Simulation summary

Q: What does HSE06 hybrid DFT give for GeSi2 (001) in Pmna, #53 (5.5 Å film, hydrogen-capped)?
A: The distance between the film's outermost nuclei other than H is 4.131 Å and the shortest distance between two atoms other than H is 2.341 Å.

Q: What does r2SCAN meta-GGA give for the (001) surface of SiSn in I213 (10.7 Å film, hydrogen-capped)?
A: The distance between the film's outermost nuclei other than H is 8.909 Å and the shortest distance between two atoms other than H is 2.380 Å.